Calculated properties

We ran HSE06 on r2SCAN+rVV10 geometries on Gd dopant on the Zr site at the 180° (100) domain wall in orthorhombic Pca2_1 ZrO2 (wall without tetragonal-mode reversal or polar-layer shift, one q = -1 defect per 51 Å² of wall, located at (0, 0, 0) in the non-polar parent cell) (remark: not checked against measurements; uncorrected for its images' field, which can attract the wall) and found that its unsigned energy difference of the defect between the two domains is 0.003 eV. When an In atom (bonded to 6 O; 2.66 Å from the defect) at interstitial H (charge -1; as a hydroxyl; nearest metals Ga at 2.5 Å, In at 2.7 Å, Ga at 3.1 Å, In at 3.2 Å and Ga at 3.2 Å) in amorphous oxide of In and Ga in the atomic ratio 1:2 is calculated with LAK on r2SCAN geometries (remark: such values missed their lab check, which had only other elements; a learned potential made the glass; the structure isn't a minimum in HSE06; metals trap two of the electrons, and in HSE06 such forms are almost never as stable as charge +1; includes a lasting rearrangement of the glass), the C_Q(¹¹⁵In) is -193 MHz. We ran DFT (r2SCAN) on ZrN (Fm-3m) (in shear on (110) along [1-10], other stresses relaxed) and found that its minimum phonon frequency over q-points commensurate with a small supercell at a shear strain of 10.5% (excluding acoustic modes at Γ, imaginary given as negative) is 2.29 THz. When Ge_{Y} in cubic Y2O3 (Ia-3, cubic) (Y site surrounded by 6 O atoms averaging 2.28 Å away, m_tot(q = -2) = 1 μB, m_tot(q = -3) = 0 μB) is calculated with hybrid DFT (HSE06), the configuration-coordinate difference ΔQ between the q = -2 and q = -3 equilibrium geometries is 2.13 amu^½ Å and the largest atomic displacement between the -2 and -3 charge states is 0.12 Å. When the process CH3C(O)OOH + SiF3(SiH2CH3) → CH3COOH + SiF3(OSiH2CH3) in the aqueous phase (1 M in pure H2O, no dissociation, no explicit solvent waters) is calculated with PBE0-D3(BJ)/SMD//B3LYP-D4 (remark: checked against only a few measurements), the reaction free energy at 25 °C is -522.9 kJ mol⁻¹. We ran binary-encounter-Bethe (BEB) theory on Hartree-Fock orbitals with an ωB97M-V threshold on gaseous PMe2(NiPr2) (name: (diisopropylamino)dimethylphosphine) (remark: this method missed its lab check) and found that its maximum total EI cross section is 27.5 Å². We ran transition-state theory on r2SCAN+rVV10 on the etch step (*Ge)(*GeH)(*Si)Si(OH) + H2O(g) → (*Ge)(*Si)Si(OH)2 + *GeH2 (H2O breaking the Si-Ge dimer bond) on hydrogen-passivated Si0.5Ge0.5(100)-2×1 surface with a single H bonded to every dimer atom (initial coordination shell of Si: O at 1.66 Å, Si at 2.36 Å, two Ge at 2.40 and 2.46 Å, rupture of the 2.46 Å bond, supercell area 1.22 nm²) (remark: this method missed its lab check on barriers; one random arrangement of the alloy) and found that its log10 of the rate constant in s⁻¹ for reaction from the adsorbed state at 25 °C is -8.2, its log10 of the rate constant in s⁻¹ for reaction from the adsorbed state at 250 °C is 0.5 and its log10 of the rate constant in s⁻¹ for reaction from the adsorbed state at 600 °C is 5.1. When the reaction Ga(C2H5)3(g) → Ga(C2H5)2* + C2H5* (dissociative adsorption; Ga(C2H5)2 goes to the P atom and C2H5 to the In atom) at two bonded surface atoms (bare In and bare P) on clean (111)A surface of InP with 2×2 reconstruction (slab model with a 1.80 nm² lateral cell) is calculated with rev-vdW-DF2//r2SCAN+rVV10 (remark: r2SCAN+rVV10 missed its lab check on barriers), the activation energy from the adsorbed state is 0.16 eV, the ΔE‡ measured from the infinitely separated reactants is -0.63 eV, the reverse barrier is 0.68 eV and the ΔE‡_overall, largest rise from any state to a subsequent one is 0.16 eV. We ran PBEsol on HSE06 geometries on Ta on Hf's site next to Zr on Hf's site in HfO2 (Pca21) (charge -1, spin 1, about C1 symmetry, nucleus: Ta with 7 O at 2.12 to 2.30 Å, part of the defect and with the most spin) (remark: transition-metal guests' couplings missed their lab check; much of the isotropic part may be the PAW potential's error; the PAW potential made test molecules' isotropic parts too large; the electron may be partly the host's own; the orbital term is left out, and may be large; the isotropic part lacks core polarization) and found that its Fermi contact term of the ¹⁸¹Ta hyperfine coupling is -250 MHz. When an O vacancy near the interface of amorphous Al2O3 on amorphous SiO2 (6.1 Å into the amorphous SiO2 from interface 1, total charge 0, reaction: among the atoms of Si-Si + H2O, a step that breaks O-H and forms Si-H) is calculated with DFT (r2SCAN) (remark: one path at one site in one model; may include a change elsewhere in the stack; the start is hardly a minimum; not checked against measurements), the reaction energy is -3.49 eV. When a Ga atom (neighbours O at 1.83, 1.83, 1.86 and 1.87 Å; nearest metal In at 2.97 Å; 3.98 Å from the defect) at an O vacancy holding one H (charge 0; as H on metal; the missing O was bonded to 1 In and 2 Ga; nearest metals Ga at 1.7 Å, In at 2.2 Å, Ga at 2.9 Å, Ga at 3.2 Å and Ga at 3.6 Å) in amorphous oxide with a metal composition of In:Ga:Zn = 1:4:1 is calculated with DFT (r2SCAN) (remark: a learned potential made the glass; it may ionize in a larger cell; this form is never the stable one in HSE06), the l = 0 component of the spin population in the atom's PAW augmentation sphere is 0.006 electrons, the p spin population ρp inside the atom's PAW sphere is 0.004 electrons and the on-site d spin population (PAW sphere) is 0.000 electrons. We ran r2SCAN+rVV10 on rev-vdW-DF2 geometries on lone scandium adatom on suspended monolayer 1H-TaS2 with one oxygen dopant replacing an S atom of the upper face (remark: not checked against measurements; noisy, as this method makes the sheet falsely magnetic) and found that its Ea for penetration of the sheet from above, from the landing site is 4.16 eV and its energy barrier for penetration through the sheet from below, measured from the landing site is 3.71 eV. When a Cl atom (bonded to Hf; one of 4 alike) of intact adsorbed HfCl4 on fluorinated anatase TiO2(101) surface holding 5.2 bridging and 5.2 terminal F per nm² (surface concentration Γ = 0.86 nm⁻²) is calculated with HSE06 ΔSCF on r2SCAN+rVV10 geometries (remark: its lab check passed, but had no case like this), the BE(Cl 2p3/2) relative to E_vac of the surface prior to adsorption (single-line experimental calibration) is 204.51 eV. When Ta_{i} in sapphire (Al2O3) (total magnetic moment 2 μB for q = -1 and 1 μB for q = -2, metastable configuration at q = -1) is calculated with DD-r2SCAN (remark: one charge is never the lowest (negative U); such values missed their lab check), the vertical emission energy for recombination of a conduction band electron with the defect in charge state -1 is 1.70 eV, the vertical photoionization energy for electron emission from charge state -2 is 4.19 eV, the Eem^vert (h⁺ capture, initial q = -2) is 5.96 eV and the E_opt (vertical), hole photoionization to the valence band from charge -1 is 8.45 eV. When In interstitial in a-HfO2 (q = 0, ensemble mean over amorphous models, lowest-energy site in each) is calculated with PBEsol on r2SCAN geometries (remark: not checked against measurements; a learned potential made the glass; charge or spin leaves the guest in some cells), the E_sol vs. bulk In is 2.31 eV and the solution energy relative to a free In atom is -0.41 eV. When a substitutional H on an O site in amorphous gallium zinc oxide (Ga/Zn = 1/5) (total charge +1, r(H–Zn)₁ = 1.64 Å, r(H–Zn)₂ = 1.79 Å, r(H···O) = 2.49 Å to the nearest O) is calculated with DFT (r2SCAN) (remark: a learned potential made the glass; this method's wavenumbers just missed their lab check), the highest H vibrational frequency in the harmonic approximation is 1530 cm⁻¹ and the Bader charge of the hydrogen atom is -0.44 e. When Ru substituting for Al at the Σ5 (310)[001] symmetric tilt grain boundary in L12 Al3Sc (0.95 solute atoms per nm²) is calculated with DFT (r2SCAN), the minimum Ru-Al distance is 2.45 Å and the GB expansion along the plane normal, referenced to the clean GB is -0.05 Å. When Ca_{Zr}-Nb_{Zr} in m-ZrO2 (lowest-energy structure taken separately for each charge) is calculated with hybrid DFT (HSE06) (remark: the pair may not be bound; not checked against measurements), the transition level ε(−2/−3) measured from the VBM is 4.90 eV, the linear pressure coefficient of ε(-2/-3) − E_VBM is 26 meV/GPa and the d[EC − ε(-2/-3)]/dP is -29 meV/GPa. We ran hybrid DFT (HSE06) on Al_{i} in Ge4SeS3 (P-1, triclinic) (ordered alloy) (remark: a lower state may be missing; this method missed its lab check) and found that its transition level ε(+3/+1) measured from the VBM is 0.48 eV and its transition level ε(+3/+1) measured down from the CBM is 1.16 eV. When a Ga vacancy with 2 added H near the amorphous Al2O3/amorphous InGaZnO4 interface (within non-crystalline InGaZnO4, 2.2 Å from interface no. 1) is calculated with hybrid DFT (HSE06) (remark: one site in one model; a metastable level; the glass itself may hold the carrier; includes a wider rearrangement of the stack; a broken-symmetry spin state; this method missed its lab check), the trap energy ET − EV for the +4/+3 transition, with respect to the a-InGaZnO4 valence band is 0.34 eV. We ran PBEsol on HSE06 geometries on an As dangling bond (backed by two Ga and one Al) (charge +1; 1.0 Å into the GaAs from the interface; nearest its centre are As at 0.0 Å, As at 2.5 Å and Ga at 2.5 Å) in a stack of As-terminated GaAs(001)/Al2O3 heterostructure (remark: atoms' shifts narrowly missed their lab check; one small model of the interface) and found that its initial-state As 3d BE with the defect minus that without it, for one atom 0.0 Å from the defect center is 0.68 eV, its initial-state As 3d BE with the defect minus that without it, for one atom 2.5 Å from the defect center is 1.14 eV, its initial-state contribution to the defect-induced Ga 2p binding-energy shift ΔEB, averaged over 2 atoms at a distance of 2.5 Å from the defect center is 0.24 eV, its initial-state Al 2p BE with the defect minus that without it, for one atom 2.8 Å from the defect center is 0.20 eV, its initial-state O 1s BE with the defect minus that without it, for one atom 3.2 Å from the defect center is 0.19 eV and its initial-state O 1s BE with the defect minus that without it, for one atom 3.3 Å from the defect center is 0.21 eV. We ran DFT (r2SCAN) on an O atom (bonded to 2 In and 1 Ga; 2.64 Å from the defect) at an O vacancy with one H 2.9 Å away (charge -1; as H on metal; the missing O was bonded to 2 In, 1 Ga and 1 Zn; the metals nearest to the vacant site are Ga at 1.4 Å, In at 2.0 Å, In at 2.2 Å, Zn at 2.4 Å and Ga at 3.2 Å) in amorphous oxide with a metal composition of In:Ga:Zn = 3:1:1 (remark: not checked against measurements; a learned potential made the glass; the structure isn't a minimum in HSE06; it may ionize in a larger cell; metals trap two of the electrons, and in HSE06 such forms are almost never as stable as charge +1; without the cell's charged background, about 0.2 eV higher per unit of positive charge; with the core hole its sign may differ) and found that its initial-state O 1s core-level shift (CLS) from the mean O binding energy in the defect-free film is -0.29 eV and its O 1s binding energy shift in the initial-state approximation, relative to the same atom without the defect is -0.38 eV. When Ca-doped polar orthorhombic Hf0.5Zr0.5O2 (Pca2₁) with Ca on 6.25% of cation sites and charge-compensating vacancies on 3.12% of O sites (ε = 0% (biaxial), (001) film, Hf15Zr15Ca2O62 SQS supercell, uniform P reversal along the tetragonal-mediated path) is calculated with DFT (r2SCAN) (remark: the same calculation in r2SCAN+rVV10 missed its lab check; real films switch at far lower fields), the theoretical intrinsic coercivity from the steepest slope of the polarization-reversal path, forward is 8.4 MV/cm and the intrinsic switching field from the maximum slope of the energy path, backward is 2.5 MV/cm. When SiH2Cl2 adsorbed on Si-terminated TaSi2(10-12) precovered with 7.9 Br per nm² (slab area 1.53 × 10⁻¹⁴ cm² per cell) is calculated with r2SCAN+rVV10//rev-vdW-DF2 (remark: the same calculation in rev-vdW-DF2 missed its lab check on clean surfaces; the surface itself rearranges; an adsorbed state may be short-lived; it may split as it lands; the layer has a lower arrangement that the search missed; may include a further rebuilding of the surface), the adsorption energy E_ads (negative = bound) is -0.33 eV. We ran r2SCAN+rVV10 on the band of the skeletal bend at Mo bonded to three N and Si (mixed with the motion of the slab's own bonds; the lower in wavenumber of 2 such; one mode per cell) at the reacting site after the step Si-H* + Mo(NtBu)2(NMe2)2 → Si-Mo(NtBu)2(NMe2)* + HNMe2 on Si(100)-(2×1), with one H on each dimer atom (1.2 nm² cell) (remark: the product may have lower forms; less sure, as it couples to atoms that were held) and found that its harm. freq. is 317 cm⁻¹ and its harmonic frequency with H replaced by D is 284 cm⁻¹. We ran DFT (r2SCAN) on a Ga atom (bonded to 5 O; 3.85 Å from the defect) at an O vacancy holding one H (charge +1; as H on metal; the missing O was bonded to 1 In and 2 Ga; nearest metals Ga at 1.8 Å, Ga at 2.2 Å, In at 3.3 Å, In at 3.4 Å and Ga at 3.5 Å) in amorphous In-Ga-Zn oxide (In:Ga:Zn = 1:2:1) (remark: such values missed their lab check; a learned potential made the glass; the sign means little, as η is near 1) and found that its nuclear quadrupole coupling constant C_Q of ⁷¹Ga is 21.8 MHz and its EFG asymmetry parameter η is 0.98. When a Zn atom (bonded to 4 O; to 5 O without the defect; 2.27 Å from the defect) at interstitial H (charge -1; as a hydroxyl; nearest metals Zn at 2.3 Å, Zn at 2.4 Å, Zn at 2.5 Å, Zn at 2.5 Å and Zn at 2.5 Å) in amorphous oxide of In and Zn in the atomic ratio 1:3 is calculated with DFT (r2SCAN) (remark: such values missed their lab check; a learned potential made the glass; it may ionize in a larger cell; metals trap two of the electrons, and in HSE06 such forms are almost never as stable as charge +1), the ⁶⁷Zn quadrupole coupling constant (C_Q) is 21.2 MHz and the EFG asymmetry parameter η is 0.42. When Co_{Si} in Mo3Si (Pm-3n, cubic) is calculated with RPBE on r2SCAN geometries (remark: not checked against measurements), the heat of solution of cobalt (references: bulk Co and bulk Si) is 1.43 eV. When P_{N}-F_{i} in GaN (total magnetic moment 0 μB for q = +3 and 1 μB for q = +2, metastable configuration at q = +2) is calculated with hybrid DFT (HSE06) (remark: it has rearranged away from the named sites; one charge is never the lowest (negative U); such energies were too low in their lab check), the vertical photoionization energy for electron emission from charge state +2 is 1.98 eV and the Eem^vert (h⁺ capture, initial q = +2) is 1.23 eV. We ran ωB97M-V//r2SCAN+rVV10 on the reaction C2H2(g) → C2H2* (addition to dangling bonds; one C atom bonds to the bare site) at a bare Si atom on otherwise H-covered 3C-SiC(001)-2×1 (a neighbouring Si bears H, 1.52 nm² cell) (remark: not checked against measurements) and found that its adsorption energy of the reactant before it reacts (negative values mean binding) is -0.21 eV and its reaction energy relative to the separated reactants is -1.05 eV. We ran rev-vdW-DF2 on the reaction Rh(MeCp)(chd)* → Rh(cyclo[C(CH2)CHCHCHCH])(chd)* + H* on Rh(211) precovered with 1.7 (MeCp) per nm² (1.78 nm² cell, chd: 1,3-cyclohexadiene) (remark: this method missed its lab check on clean surfaces' barriers; an adsorbed state may be short-lived; the layer has a lower arrangement that the search missed) and found that its forward barrier Ea,fwd, referenced to the adsorbed reactant is 0.63 eV. When Co diffusion along the Σ13 (431)[-111] symmetric tilt grain boundary in fcc Cu is calculated with RPBE (remark: the same calculation in r2SCAN missed its lab check), the ΔE_sub of Co relative to the most stable Co state there is 0.00 eV, the energy of the Co–vacancy complex on Cu sites above the most stable Co configuration there is 0.14 eV and the E(Co interstitial or interstitialcy) − E(most stable Co state there) is 0.12 eV.